Computed values

## the gas-phase reaction BCl2(NSi2H6) → BCl2 + NSi2H6, NSi2H6: disilylamido
CCSD(T)//PBE0-D3(BJ) results
remark: not checked against measurements
BDE at 298 K: 570.1 kJ/mol

## gas-phase reaction In(guan)3 → In(guan)2 + guan, guan: N,N'-diisopropyl-2-dimethylamidoguanidinato
PBE0-D3(BJ) results
remark: not checked against measurements
BDE at 298 K: 319.4 kJ/mol
ΔrS(298 K, 1 bar): 259 J/(mol K)

## the gas-phase reaction AlCl3(NH2Me) → AlCl3 + MeNH2
r2SCAN-D4//PBE0-D3(BJ) results
remark: this method missed its lab check
BDE at 298 K: 174.4 kJ/mol

## the gas-phase reaction Y(nPr)Cl2 → YCl2 + nPr
CCSD(T)//PBE0-D3(BJ) results
remark: not checked against measurements
BDE at 298 K: 283.3 kJ/mol